DFT results

PbCaF4 (P4/mmm, tetragonal) by PET-OMAD-S (machine-learned potential) → vt (polycrystal) 2.228 km s⁻¹, Debye temperature ΘD from the average sound velocity 300.6 K
Pb3SnIr2 (Pn-3m, cubic) by HSE06 → vt (polycrystal) 1.478 km s⁻¹, Debye temperature ΘD from the average sound velocity 173.7 K
CdZnH2O2F2 (Pm, monoclinic) by PBEsol → vt (polycrystal) 2.091 km s⁻¹, Debye temperature ΘD from the average sound velocity 325.6 K
Al3GaIn2Sb6 (P31m, trigonal) by PBEsol → vt (polycrystal) 2.268 km s⁻¹, Debye temperature ΘD from the average sound velocity 240.2 K
PbCd3Se3S (Cm) by SevenNet-0+D3(BJ) (machine-learned potential) → vt (polycrystal) 1.123 km s⁻¹, Debye temperature ΘD from the average sound velocity 122.1 K
Zn6Se5S (P31m, trigonal) by PET-OMat-S (machine-learned potential) → vt (polycrystal) 2.362 km s⁻¹, Debye temperature ΘD from the average sound velocity 275.8 K
Zn2Cd2Mg2SO5 (C2, monoclinic) by PBEsol → vt (polycrystal) 2.366 km s⁻¹, Debye temperature ΘD from the average sound velocity 326.6 K
Ag2K2Rb2AsP (Pm, monoclinic) by PBEsol → vt (polycrystal) 1.652 km s⁻¹, Debye temperature ΘD from the average sound velocity 177.4 K
Ir2WV (Cmmm, orthorhombic) by HSE06 → vt (polycrystal) 3.158 km s⁻¹, Debye temperature ΘD from the average sound velocity 432.8 K
W6Nb4MoTa (I4/mmm, tetragonal) by PET-MAD-S 1.6 (machine-learned potential) → vt (polycrystal) 2.155 km s⁻¹, Debye temperature ΘD from the average sound velocity 281.1 K
VLiNa2S2Se2 (P2, monoclinic) by PET-MAD-S 1.6 (machine-learned potential) → vt (polycrystal) 1.389 km s⁻¹, Debye temperature ΘD from the average sound velocity 141.4 K
Hg4ZnMgSe4Te2 (Cm, monoclinic) by SevenNet-l3i5 (machine-learned potential) → vt (polycrystal) 1.374 km s⁻¹, Debye temperature ΘD from the average sound velocity 146.6 K